| formula | system | method | remark | (+5/+4) charge transition level above the VBM of amorphous In2O3 [eV] |
|---|---|---|---|---|
| O vacancy with added N near the amorphous HfO2/amorphous In2O3 interface | 5.4 Å into the a-HfO2 from interface 1 | HISS | one site in one model; the passivant doesn't stay bonded at the defect; the defect moves or rebonds away from this site; a nearby site is lower; a lower state of another sort isn't counted; includes a wider rearrangement of the stack; an unsure charge correction; the same calculation in HSE06 missed its lab check | 1.97 |